1. Ti2GeN [R-3m]: PET-OMat-S (machine-learned potential) single-crystal elastic constant C44 27.55 GPa, Poisson's ratio νH in the Hill approximation 0.375, longitudinal wave speed cL in a polycrystal 5.920 km/s, isotropic aggregate VS 2.645 km/s, Debye temperature (elastic) 376.4 K
2. TeSe5 [C2], (100) surface, 5.3 Å film: PBEsol IP 5.81 eV
3. MgHfNiCu [F-43m]: r2SCAN unit-cell parameter a 6.227 Å
4. YIr4Ga6, slab cut parallel to the (001) plane, about 9 Å thick (on the ordered crystal's own axes): mBEEF WF 4.81 eV
5. Sn2OF5 [C2/m], substitutional S on the O site (S_O), 1 in 4: r²SCAN+rVV10 (remark: doubtful: it includes the strain energy of another functional's geometry) substitutional energy 3.16 eV
6. Hf2ZrNi4Si4 [C2/m], neutral Hf vacancy (V_Hf), 33-atom cell: r²SCAN+rVV10 average DOS within approximately ±0.4 eV of the Fermi level 0.456 states/eV per atom
7. Ta2TiSi2C5 [P3m1], substitutional B on the C site (B_C) (next to 4 Si), 1 in 15: TM (remark: doubtful: it includes the strain energy of another functional's geometry) substitutional energy 0.80 eV
8. Mg2NbPd3 [P4/mmm]: HSE06 theoretical band gap 0.00 eV